First-principles data

ScVInC (#187) was studied in PET-OMat-S (machine-learned potential), where its elastic constant C44 equals 58.53 GPa. Within PET-OMat-S (machine-learned potential), La$_{2}$AuCoSb$_{4}$ (#115) is found to have an elastic constant C44 of 30.67 GPa. Within PET-OMAD-S+D3(BJ) (machine-learned potential), MoSSe (#164) is found to have an elastic constant C44 of 23.58 GPa and a Poisson's ratio (Hill average) of 0.253. LiAg2Ge (Fm-3m) was studied in PBEsol, where its elastic constant C44 equals 55.63 GPa, its Drude plasma energy (mean over directions) equals 6.653 eV, its resistivity times mean free path, ρλ (mean over directions) equals 11.63 10⁻¹⁶ Ω m² and its Poisson's ratio (Hill average) equals 0.349. bcc niobium was studied in PBE, where its elastic constant C44 equals 19.82 GPa, its Poisson's ratio (Hill average) equals 0.414, its longitudinal speed of sound in a polycrystal equals 5.009 km/s, its transverse speed of sound in a polycrystal equals 1.922 km/s and its elastic Debye temperature equals 247.3 K. When it is measured, the C44 is 28.73 GPa (bcc, single crystal, 300 K, adiabatic), the Poisson's ratio is 0.4 (bcc, 298 K), the longitudinal speed of sound is 5.033 km/s (bcc, polycrystal, textured, <110> along BD), the transverse speed of sound is 2100 m/s, or 2.1 km/s (bcc) and the Debye temperature is 276 K (bcc). Within PBEsol, MnCo$_{2}$ (#227) is found to have an elastic constant C44 of 96.09 GPa, a largest spin moment on one atom of 3.345 μB, a Poisson's ratio (Hill average) of 0.329, a longitudinal speed of sound in a polycrystal of 5.824 km/s, a transverse speed of sound in a polycrystal of 2.940 km/s and an elastic Debye temperature of 433.2 K. Within PET-OMat-S (machine-learned potential), Ti2TaNi2Al11 (P4mm) is found to have an elastic constant C44 of 67.28 GPa. Pt (platinum) (#225) was studied in WC, where its elastic constant C44 equals 82.95 GPa. In the lab, it shows a C44 of 76.5 GPa (single crystal, 300 K).